Computed values

Within HSE06 on r2SCAN geometries, an O atom (bonded to 1 In and 3 Ga; 3.41 Å from the defect) at an O vacancy holding one H (charge -1; as H on metal; the missing O was bonded to 1 In, 1 Ga and 2 Zn; nearest metals Zn at 1.7 Å, Ga at 2.0 Å, Zn at 2.3 Å, In at 2.5 Å and Zn at 3.2 Å) in InGaZnO4 (amorphous, low density, 4.75 g/cm³) (remark: such values missed their lab check; a learned potential made the glass; it may ionize in a larger cell; metals trap two of the electrons, and in HSE06 such forms are almost never as stable as charge +1; the sign means little, as η is near 1) is found to have a ¹⁷O quadrupole coupling constant (C_Q) of 3.27 MHz.